compound  space group  system  theory  remark  result
Ti7MnO16  P21/m  -  HSE06  -  calculated energy band gap 3.32 eV
Ni4GeO6  Pmma  -  r²SCAN+U, with faces that a learned potential relaxed and DFT didn't  -  formation energy of a 5 nm nanoparticle from MLIP-relaxed slabs (no DFT relaxation) -1.319 eV/atom
AlGa2Y  P-3m1  (20-21) slab  r2SCAN  -  γ_surf 1.01 J/m^2
Os4ZnAl6Si  P21  (111) surface  r2SCAN  may be polar  γ_surf 2.24 J/m^2